Computed values

Formula  Case  Method  Remark  Quadrupole coupling C_Q of ¹⁷O [MHz]
amorphous Ga-Zn-O with Ga:Zn = 2:1  O atom (bonded to 2 Ga and 1 Zn; 2.71 Å from the defect) at an O vacancy (charge 0; the missing O was bonded to 3 Ga; nearest metals Ga at 1.3 Å, Ga at 1.8 Å, Ga at 2.9 Å, Zn at 3.4 Å and Ga at 3.5 Å)  LAK on r2SCAN geometries  such values missed their lab check; a learned potential made the glass; includes a lasting rearrangement of the glass; the sign means little, as η is near 1  3.88